Computed values

Within DFT-HSE06, an O vacancy with added F near the interface of amorphous Al2O3 on amorphous InGaZnO4 (0.4 Å into the amorphous Al2O3 from interface 2) (remark: one site in one model; includes a wider rearrangement of the stack; an unsure charge correction; a lower structure may be missing; not checked against measurements) is found to have a binding energy (positive if bound) relative to interstitial F 4.2 Å into the amorphous Al2O3 (Fermi level at the VBM of amorphous InGaZnO4) of 1.26 eV, a binding energy (positive if bound) relative to interstitial F 4.2 Å into the amorphous Al2O3 (Fermi level at mid-gap of amorphous InGaZnO4) of 1.26 eV and a binding energy (positive if bound) relative to interstitial F 4.2 Å into the amorphous Al2O3 (Fermi level at the CBM of amorphous InGaZnO4) of 1.26 eV.